Computed values

Within scalar-relativistic PBE0, a pair of neutral N and Hf atoms in vacuum (lowest state found, E(AB) − E(A) − E(B)) (remark: not checked against measurements) is found to have an interatomic potential at 0.5 Å of 750.8 eV, an interatomic potential at 0.6 Å of 413.3 eV and an interatomic potential at 0.7 Å of 231.9 eV.
a pair of neutral Be and Ba atoms in vacuum (lowest state found, E(AB) − E(A) − E(B)) was studied in scalar-relativistic LDA (remark: not checked against measurements), where its interatomic potential at 0.4 Å equals 903.2 eV, its interatomic potential at 0.45 Å equals 674.5 eV, its interatomic potential at 0.5 Å equals 511.4 eV, its interatomic potential at 0.6 Å equals 302.7 eV, its interatomic potential at 0.7 Å equals 187.1 eV and its interatomic potential at 0.8 Å equals 121.8 eV.